Computed values

Q: What does r²SCAN+rVV10 give for corundum-type V2O3 (R-3c)?
A: The R(589 nm) is 12.64 %, the index of refraction at 589 nm is 1.792, the Im(ñ) at 589 nm is 0.640, the index of refraction at 193 nm is 2.678 and the Im(ñ) at 193 nm is 1.039.

Task: estimate the DFT-r2SCAN result for InTaF3 (Pm-3m) (remark: doubtful: a missing or small moment may come from starting with too little spin, or none).
Answer: R(589 nm) 67.52 %, index of refraction at 589 nm 0.479, Im(ñ) at 589 nm 1.926, index of refraction at 193 nm 1.139 and Im(ñ) at 193 nm 0.581